At the DFT-r2SCAN level, an In atom (bonded to 5 O; to 6 O without the defect; 2.49 Å from the defect) at an O vacancy holding one H (charge -1; as H on metal; the missing O was bonded to 2 In and 2 Ga; nearest metals Ga at 1.8 Å, Ga at 2.3 Å, In at 2.5 Å, Zn at 3.4 Å and In at 3.5 Å) in a-InGaZnO$_4$ (cooling rate 270 K/ps) (remark: such values missed their lab check, which had only other elements; a learned potential made the glass; the structure isn't a minimum in HSE06; it may ionize in a larger cell; metals trap two of the electrons, and in HSE06 such forms are almost never as stable as charge +1; includes a lasting rearrangement of the glass; the sign means little, as η is near 1) shows a C_Q (e²qQ/h) of ¹¹⁵In of 178 MHz and a η$_Q$ of 0.99.